Simulation summary

Mg3Rh3Bi (R-3m, #166) / r2SCAN / mass that the first step gives off as Mg 1.5 %